First-principles data

Cd4ZnSeTe4 (Cm), (010) surface, 6.7 Å film / PBEsol / surface energy: 0.30 J/m^2
florenskyite (TiFeP), (001) face, film 10.1 angstroms in thickness / r2SCAN (remark: doubtful) / surface energy: 2.15 J/m^2
CaScSe2 (P4/nmm), (100) surface, 7.9 Å film / PBEsol / surface energy: 0.85 J/m^2
CdHgS<sub>2</sub> (100) surface (Pna2<sub>1</sub>, no. 33), film 14.3 angstroms in thickness / PBEsol / surface energy: 0.30 J/m^2
Mg<sub>2</sub>AuSn (110) surface (P4/mmm, no. 123), film 6.9 angstroms in thickness / PET-OMat-S (machine-learned potential) / surface energy: 0.61 J/m^2
Sc4AsS3 (I4/mmm), (100) surface, 7.8 Å film / PET-OMAD-S (machine-learned potential) / surface energy: 0.65 J/m^2
IrBiSe (P213), (001) surface, 6.3 Å film / PBEsol / surface energy: 0.96 J/m^2
TaCrN (10-10) surface (P31m, no. 157), film 17.5 angstroms in thickness / PBEsol (remark: doubtful: a missing or small moment may come from starting with too little spin, or none) / surface energy: 2.81 J/m^2
V5Al (Cmmm), (100) surface, 6.4 Å film / LDA (remark: doubtful: it includes the strain energy of another functional's geometry) / surface energy: 2.74 J/m^2
ScTiNi (P-62m), (10-10) surface, 9.1 Å film / HSE06 (remark: doubtful: it includes the strain energy of another functional's geometry) / surface energy: 2.15 J/m^2
HgPb2Br4 (C2/m), (001) surface, 21.7 Å film / PET-MAD-S 1.6 (machine-learned potential) / surface energy: 0.16 J/m^2
Cu<sub>2</sub>Sb<sub>3</sub> (11-20) surface (R-3c, no. 167), film 14.0 angstroms in thickness / HSE06 (remark: doubtful: it includes the strain energy of another functional's geometry) / surface energy: 0.40 J/m^2